Computed values

We ran r2SCAN on Ca3V2O8 (C2/m) and found that its average bond length from V to its 4 closest atoms is 1.712 Å.

When C2Cr2V (Cmc21) is calculated with r2SCAN, the average bond length from V to its 4 closest atoms is 2.112 Å.